orthorhombic UTm2SrO7 in Cmcm
functional: r²SCAN
ρ: 8.16 g/cc

chalcopyrite SnCdAs2
functional: r2SCAN+rVV10
ρ: 5.66 g/cc
decomposition energy ΔE_d (compound minus competing phases): -54 meV atom⁻¹
E_coh per atom: 2.91 eV per atom
experimental value: density = 5.72 g/cm³ (chalcopyrite)

orthorhombic CHAsO in Pmn21
functional: r²SCAN
ρ: 4.10 g/cc
decomposition energy ΔE_d (compound minus competing phases): 561 meV atom⁻¹
E_coh per atom: 4.00 eV per atom

KCuMnSe2 in I-4m2
functional: r2SCAN+rVV10
ρ: 4.71 g/cc
decomposition energy ΔE_d (compound minus competing phases): -20 meV atom⁻¹
E_coh per atom: 3.73 eV per atom

AcH3 in P63/m
functional: r²SCAN
ρ: 5.25 g/cc
E_coh per atom: 3.20 eV per atom

cubic AlNaCs2Br6 in Fm-3m
functional: r2SCAN+U
ρ: 4.08 g/cc
decomposition energy ΔE_d (compound minus competing phases): 35 meV atom⁻¹

orthorhombic Cu2BaP4 in Fddd
functional: r²SCAN
ρ: 4.91 g/cc
decomposition energy ΔE_d (compound minus competing phases): -39 meV atom⁻¹
E_coh per atom: 3.92 eV per atom
electronic density of states at the Fermi level N(E_F): 0.10 per eV per atom

rhombohedral Hf2GeTe2 in R-3m
functional: r2SCAN+rVV10
ρ: 8.87 g/cc
decomposition energy ΔE_d (compound minus competing phases): 11 meV atom⁻¹
E_coh per atom: 5.36 eV per atom
electronic density of states at the Fermi level N(E_F): 0.25 per eV per atom

monoclinic Mo2KS4 in C2/m
functional: r²SCAN
ρ: 4.02 g/cc
decomposition energy ΔE_d (compound minus competing phases): 13 meV atom⁻¹
E_coh per atom: 4.48 eV per atom
electronic density of states at the Fermi level N(E_F): 0.16 per eV per atom

Ru3AlC in Pm-3m
functional: r²SCAN
ρ: 8.95 g/cc
decomposition energy ΔE_d (compound minus competing phases): 195 meV atom⁻¹
E_coh per atom: 6.11 eV per atom
electronic density of states at the Fermi level N(E_F): 0.74 per eV per atom

cubic SnRh3H in Pm-3m
functional: r²SCAN
ρ: 11.39 g/cc
decomposition energy ΔE_d (compound minus competing phases): -57 meV atom⁻¹
E_coh per atom: 4.69 eV per atom
electronic density of states at the Fermi level N(E_F): 0.51 per eV per atom

K2Na(BF4)3 in P212121
functional: r2SCAN+rVV10
ρ: 2.24 g/cc
E_coh per atom: 5.02 eV per atom

tetragonal Pt8V in I4/mmm
functional: r²SCAN
ρ: 19.87 g/cc
decomposition energy ΔE_d (compound minus competing phases): -31 meV atom⁻¹
E_coh per atom: 5.86 eV per atom
electronic density of states at the Fermi level N(E_F): 1.00 per eV per atom

orthorhombic Mg2Li2S3 in Imm2
functional: r²SCAN
ρ: 1.88 g/cc
decomposition energy ΔE_d (compound minus competing phases): 52 meV atom⁻¹
E_coh per atom: 3.76 eV per atom

scheelite WCaO4
functional: r²SCAN
ρ: 6.14 g/cc
decomposition energy ΔE_d (compound minus competing phases): -135 meV atom⁻¹
E_coh per atom: 6.44 eV per atom
experimental value: density = 6.12 g/cm³ (scheelite, X-ray density)

tetragonal Ni3AcBaAs3O in P4/nmm
functional: r²SCAN
ρ: 7.38 g/cc
decomposition energy ΔE_d (compound minus competing phases): -22 meV atom⁻¹
E_coh per atom: 4.75 eV per atom
electronic density of states at the Fermi level N(E_F): 0.56 per eV per atom

triclinic CoLa7I12 in P-1
functional: r²SCAN
ρ: 4.98 g/cc
decomposition energy ΔE_d (compound minus competing phases): 1 meV atom⁻¹
E_coh per atom: 3.89 eV per atom

orthorhombic VH in Cccm
functional: r²SCAN
ρ: 5.18 g/cc
decomposition energy ΔE_d (compound minus competing phases): -33 meV atom⁻¹
E_coh per atom: 3.78 eV per atom
electronic density of states at the Fermi level N(E_F): 0.09 per eV per atom
experimental value: VH (phase not stated): density = 5.4 g/cm³

orthorhombic InNa5O4 in Pmmn
functional: r²SCAN
ρ: 3.21 g/cc
decomposition energy ΔE_d (compound minus competing phases): 6 meV atom⁻¹
E_coh per atom: 3.48 eV per atom

rhombohedral WMgCa2O6 in R3
functional: GGA-PBEsol
ρ: 5.48 g/cc

triclinic Hg3Sb2F12 in P-1
functional: r2SCAN+D4
ρ: 5.93 g/cc
decomposition energy ΔE_d (compound minus competing phases): 64 meV atom⁻¹

TlGa(SO4)2 in P321
functional: r²SCAN
ρ: 4.44 g/cc
decomposition energy ΔE_d (compound minus competing phases): 51 meV atom⁻¹
E_coh per atom: 4.32 eV per atom

Be2(BO3)F in R32
functional: r2SCAN+rVV10
ρ: 2.26 g/cc
decomposition energy ΔE_d (compound minus competing phases): -47 meV atom⁻¹
E_coh per atom: 6.39 eV per atom

rhombohedral ScAuS2 in R-3m
functional: r²SCAN
ρ: 5.59 g/cc
decomposition energy ΔE_d (compound minus competing phases): 24 meV atom⁻¹
E_coh per atom: 4.73 eV per atom